First-principles data

cobalt pyrovanadate (Co<sub>2</sub>V<sub>2</sub>O<sub>7</sub>) [No. 14] by r2SCAN+U -> total magnetic moment per atom 0.00 μB/atom
CsCu<sub>2</sub>Ti<sub>2</sub>Te<sub>8</sub> [No. 8] by r2SCAN+rVV10 -> total magnetic moment per atom 0.00 μB/atom
ZrTaZn<sub>6</sub> [No. 123] by r²SCAN -> total magnetic moment per atom 0.00 μB/atom
Ti<sub>2</sub>Ta<sub>3</sub>Mo<sub>4</sub> [No. 139] by r²SCAN (remark: the magnetic order is undecided) -> total magnetic moment per atom 0.09 μB/atom